First-principles data

Within GGA-PBE, the (010) surface plane of Na4SbVAs4 (I222, No. 23) (film 14.0 angstroms in thickness) is found to have a conduction band minimum below the vacuum level of 3.67 eV. Within r²SCAN+D3(BJ)-ATM, a thin (110)-oriented layer of YSc2N3 (thickness ≈ 9 Å, indexed as {100} in the underlying cubic cell, Al substituted for the outermost Y) is found to have a conduction band minimum below the vacuum level of 3.42 eV. A 2D sheet of ZrSnS4 was studied in DFT-LDA, where its conduction band minimum below the vacuum level equals 6.58 eV. A sheet of 4H-SnSe2 (P63mc) (3 layers) was studied in PBE+D3(BJ) (remark: doubtful), where its conduction band minimum below the vacuum level equals 5.35 eV. Measurements on SnSe2 (P-3m1) find an electron affinity of 5.18 eV (n-type). The (100) surface plane of In2GaPAs2 (Imm2, No. 44) (film 6.3 angstroms in thickness) was studied in PW91, where its conduction band minimum below the vacuum level equals 4.51 eV. Within PBE+D3(BJ), a 2D sheet of Janus SnSSe (P3m1, No. 156) (3 layers thick) (remark: doubtful) is found to have a conduction band minimum below the vacuum level of 5.71 eV. Within GGA-PBEsol, the (010) surface plane of GeSiO4 (P21/c, No. 14) (film 4.4 angstroms in thickness) is found to have a conduction band minimum below the vacuum level of 5.64 eV. The (010) surface plane of CdBiO2Br (P21/m, No. 11) (film 8.4 angstroms in thickness) was studied in GGA-PBE, where its conduction band minimum below the vacuum level equals 3.40 eV. A thin (10-10)-oriented layer of ZnS (with a thickness of about 13 Å) was studied in GGA-PBE, where its conduction band minimum below the vacuum level equals 3.82 eV. The (11-20) surface plane of Ga2Al3As4Sb (R3m, No. 160) (film 8.2 angstroms in thickness) was studied in r²SCAN, where its conduction band minimum below the vacuum level equals 4.06 eV. Within vdW-DF2, the (100) surface plane of BaZnPF (P4/nmm, No. 129) (film 6.3 angstroms in thickness) is found to have a conduction band minimum below the vacuum level of 2.69 eV. The (11-20) surface plane of InAlAs2 (P3m1, No. 156) (film 6.2 angstroms in thickness) was studied in MS2, where its conduction band minimum below the vacuum level equals 4.35 eV.